Calculated properties

| compound | symmetry | system | theory | surface energy σ [J/m²] |
|---|---|---|---|---|
| yttrium cobalt silicide YCoSi2 | Cmcm | (010) slab, Si-terminated, with Y beneath | r²SCAN | 1.82 |
| BeGeSb2 | I-42d | (101) slab, terminated by half a plane of Sb, with Be beneath | r²SCAN+rVV10 | 0.92 |
| MnB | Cmcm | (111) surface, ending in B over Mn | r²SCAN | 2.39 |
| Li2GeO3 | Cmc21 | (010) surface, ending in O over 2 Li | r²SCAN | 1.05 |
| strontium iron phosphide SrFe2P2 | I4/mmm | (101) slab, terminated by half a plane of Sr, with Fe beneath | r²SCAN | 1.23 |
| barium gold oxide BaAu2O4 | I41/a | (110) slab, terminated by half a plane of Au, with O beneath | r²SCAN | 1.18 |
| CuBSeS | I212121 | (012) surface, ending in S over Cu2B2Se2 | r²SCAN | 0.39 |
| rubidium ytterbium oxide RbYbO2 | R-3m | (10-11) slab, terminated by half a plane of Rb, with O beneath | r²SCAN | 0.75 |